DFT results

1. F-covered amorphous HfO2 (6.7 F atoms/nm²), reaction Hf* + F* + Hhfac(g) → Hf(hfac)* + HF(g) at a top Hf atom (originally bonded to 5 F and 1 O), lateral cell area of 1.19 nm²: ωB97M-V//r2SCAN+rVV10 (remark: not checked against measurements; a state may be metastable; one patch of a glass that a learned potential made; the surface is metastable, as it has a lower form) energy change on ligand uptake -0.67 eV
2. adsorbate-free α-Al2O3(0001), reaction AlCl3* + PMe3(g) → AlCl3(PMe3)* at a top Al atom (originally bonded to 3 O), lateral cell area of 1.37 nm²: HSE06-D3(BJ)//r2SCAN+rVV10 (remark: not checked against measurements; a state may be metastable) energy change on ligand uptake 0.87 eV
3. α-AlF3(01-12), five-coordinated site, reaction Al* + F* + Hacnac(g) → Al(acnac)* + HF(g) (acnac = 4-iminopent-2-en-2-olate) at a top Al atom (originally bonded to 5 F), lateral cell area of 1.92 nm²: r2SCAN+rVV10 (remark: not checked against measurements) energy change on ligand uptake -1.07 eV
4. fluorinated m-ZrO2(-111) with 18.0 F/nm², reaction ZrI* + F* + HI(g) → ZrI2* + HF(g) at a top Zr atom (originally bonded to already come out onto the surface, 6.4 Å from its site, and has 6 F), surface: rebuilt, cell area: 1.33 nm²: ωB97M-V//r2SCAN+rVV10 (remark: not checked against measurements; a state may be metastable; the surface has many rebuilt forms, and lower ones may exist; the surface is metastable, as it has a lower form) energy change on ligand uptake 0.41 eV